First-principles data

m-hafnium(IV) oxide, $\mathrm{Si_{Hf}}$-$\mathrm{Nb_{Hf}}$, charge -2, spin 1/2, about C1 symmetry, nucleus: Nb with 7 O at 2.09 to 2.30 Å, part of the defect and with the most spin by DD-PBE0 on HSE06 geometries (remark: not checked against measurements; may be spin-contaminated) → eQV_zz/h of the ⁹³Nb nucleus -43.4 MHz